DFT results

At the r2SCAN+rVV10 level, MgRh2Si (Cmcm) (remark: doubtful: it includes the strain energy of another functional's geometry) shows a formation energy per atom of -0.7 eV per atom. At the r2SCAN+SOC level, the neutral Pt vacancy (12-fold site) in monoclinic LaPt$_{3}$B (Pm, no. 6) (30-atom supercell) shows a DOS within ~0.4 eV of E$_{F}$ of 0.239 states/eV per atom. At the DFT-LDA level, a neutral Ir vacancy in HfIrRhSn (I-4m2) (32-atom cell) (remark: doubtful: the average over energy may be far from the value at the Fermi level itself, and can even change the other way) shows a DOS within ~0.4 eV of E$_{F}$ of 0.371 states/eV per atom. At the r2SCAN+D3(BJ)-ATM level, Al substituting for Cd in Rb2MgCdF6 (P4/mmm) (1 in 4) shows a substitution energy E$_{sub}$ of -2.1 eV. According to HSEsol, Zn-site Ag in hexagonal LaZnIn (P6$_{3}$mc, no. 186) (1 out of 8) has a DOS within ~0.4 eV of E$_{F}$ of 0.432 states/eV per atom. At the DFT (PBEsol) level, Ta-site In in anti-CdI2-type Ta$_{2}$C (1 out of 18) shows a DOS within ~0.4 eV of E$_{F}$ of 0.319 states/eV per atom. At the vdW-DF3-opt2 level, a neutral N interstitial defect in orthorhombic Pd$_{5}$CuSn$_{2}$ (Pbam, no. 55) (32-atom supercell) shows a DOS within ~0.4 eV of E$_{F}$ of 0.358 states/eV per atom. At the hybrid DFT (HSE06) level, orthorhombic Li$_{3}$ClI$_{2}$ (Imm2, no. 44) shows a calculated largest energy gap near the Fermi level of 5.166 eV and a calculated electronic gap between occupied and empty levels of 5.166 eV. At the DFT (PBEsol) level, the (101) surface plane of tetragonal LaPd$_{4}$Sn$_{2}$ (I4/mcm, no. 140) (5.8 Å thick film) shows a calculated bandgap of 0.0 eV. At the PET-OMat-S (machine-learned potential) level, triclinic La$_{7}$Pt$_{28}$Al$_{19}$Sn$_{2}$ (P1, no. 1) (distant dopant pair) shows a pair interaction energy (negative = attractive) of -1.162 eV. According to vdW-DF3-opt2, the (001) surface plane of tetragonal Zr$_{2}$O (P4$_{2}$/mnm, no. 136) (9.8 Å thick film) (remark: doubtful: it includes the strain energy of another functional's geometry) has a surface energy σ of 2.0 J/m². According to hybrid DFT (HSE06), the (110) surface of Ta2WMo (P4/mmm) (9.1 Å film) (remark: doubtful: it includes the strain energy of another functional's geometry) has a surface energy σ of 3.1 J/m². At the DFT-LDA level, trigonal SnGe$_{5}$ (P$\bar{3}$m1, no. 164) shows a DOS within ~0.4 eV of E$_{F}$ of 0.135 states/eV per atom. At the hybrid DFT (HSE06) level, rhombohedral SrLaAsS (R3m, no. 160) shows a calculated direct gap E$_{g}$,dir of 1.631 eV. According to hybrid DFT (HSE06), Ti-site vanadium in cubic ordered BaZr$_{0.5}$Ti$_{0.5}$O$_{3}$ (Fm$\bar{3}$m, no. 225) (1 out of 4) has a calculated electronic gap between occupied and empty levels of 2.390 eV, a net spin magnetisation per cell of 1 μ_B and a largest local spin magnetic moment μ$_{spin}$ of 0.957 μ_B. According to r2SCAN+D3(BJ), a neutral Se-on-Te antisite (site 2 of 3) in trigonal ordered TaPtSe$_{2.5}$Te$_{1.5}$ (P3m1, no. 156) (36 atoms per supercell, pure elements as reference) has an energy of formation of -0.7 eV.